Simulation summary

With HSE06 hybrid DFT, we obtain for Be hopping between interstitial positions in fluorite CaF2 (path: the lowest for long-range travel, charge +2) (remark: a rival form or path lies close; not checked against measurements) a volume of migration, defined as +∂Em/∂p of 0.3 Å^3, a strain derivative of the migration barrier for biaxial strain in the (001) plane (tensile positive), minimum over orientations of -24 meV/%, a strain derivative of the migration barrier for biaxial strain in the (001) plane (tensile positive), maximum over orientations of 9 meV/%, a minimum strain derivative of the migration barrier over orientations, uniaxial stress along [110] (tensile strain positive) of -33 meV/% and an upper limit over orientations of the slope of hopping barrier versus tensile strain, uniaxial loading along [110] of 38 meV/%.
With r2SCAN meta-GGA, we obtain for Sb_Si at the coincidence-site interface between C54 TiSi2(001) and bcc-Ta(110) (substituting on the most open Si site, one solute atom per 1.18 nm², matched at 6:15 surface cells, rotated by 10.7°, Ta strained by 1.6% and 0.2%, with a the shortest axis and c the longest) (remark: not checked against measurements; an idealized interface, with no sites tried inside the Ta) a segregation energy relative to a substitutional site in bulk TiSi2 (negative = favorable segregation) of -0.71 eV.
With PBEsol ΔSCF on r2SCAN+rVV10 geometries, we obtain for an F atom (bonded to C; F-C 1.36 Å; one of 3 alike) of intact adsorbed hexafluoroacetylacetone (enol) on bare monoclinic HfO2(001) (coverage 0.95 per nm²) (remark: its lab check passed, but had no case like this; the surface is metastable, as it has a lower form; at best metastable, as a reacted form is lower; a bond of the surface opens) a F 1s BE (vs. E_vac of the adsorbate-free surface, one-point calibration to experiment) of 693.29 eV.
Calculations on the reaction Si2H6* → SiH3SiH2* + H* on Ni/Si-terminated NiSi(111) precovered with 1.3 iPr-amd per nm² (1.54 nm² cell, iPr-amd: N,N'-diisopropylacetamidinate) with r2SCAN+rVV10//rev-vdW-DF2 (remark: not checked against measurements; an adsorbed state may be short-lived) yield a reaction energy for separately adsorbed reactants and products of -1.66 eV.
With binary-encounter-Bethe (BEB) theory on Hartree-Fock orbitals with an ωB97M-V threshold, we obtain for gaseous TiCl(OMe)2 (name: chlorodimethoxotitanium) (remark: not checked against measurements) a total ionisation cross section σ_ion for 8 eV electrons of 0.0102 Å², a total ionisation cross section σ_ion for 10 eV electrons of 0.134 Å², a total ionisation cross section σ_ion for 12 eV electrons of 0.278 Å², a total ionisation cross section σ_ion for 15 eV electrons of 1.73 Å², a total ionisation cross section σ_ion for 20 eV electrons of 4.70 Å² and a total ionisation cross section σ_ion for 30 eV electrons of 9.35 Å².
Calculations on the reaction Al(CH3)(Cp)* → Al(Cp)* + CH3* on Al-terminated Ni2Al3(10-11) with optB88-vdW//rev-vdW-DF2 (remark: the same calculation in rev-vdW-DF2 missed its lab check; the barrier may be too low, as DFT didn't follow the whole path) yield an ETS − EIS, with the adsorbed reactant as initial state of 0.40 eV.
Calculations on randomly placed Cr atoms on Mo sites in Mo (Im-3m) (6.0 per 100 lattice sites, begun with parallel moments, atoms at rest, averaged over directions, two spin channels in parallel) with r2SCAN + Kubo-Greenwood on PBEsol geometries (remark: the extrapolation to zero broadening is over 20% unsure; spin mixing could raise it; some moments ended antiparallel, which may not be the lowest order; this functional tends to overestimate metals' moments) yield a residual resistivity ρ0 of 1.3 micro-ohm cm and a specific residual resistivity of the defects ρ0/c of 0.22 μΩ cm per % of sites.
Calculations on the band of the antisymmetric C-H stretch of CH3 bonded to Si (6 modes per cell) at the reacting site after the step O-H* + SiMe3(NMe2) → O-SiMe3* + HNMe2 on (111) face of silicon with one OH grafted onto each outermost silicon atom (1.2 nm² surface cell) with rev-vdW-DF2 (remark: not checked against measurements; an idealized termination; the product may have lower forms) yield an infrared intensity per cell for polarization perpendicular to the surface of 15 km/mol.